{"compound": "BaBeSi", "space_group": "Pnma", "method": "PET-OMAD-S (machine-learned potential)", "enthalpy of formation [eV per atom]": -0.22}
{"compound": "rubidium lithium magnesium oxide (RbLiMgO2)", "space_group": "C2/m, no. 12", "method": "HSE06", "enthalpy of formation [eV per atom]": -1.95}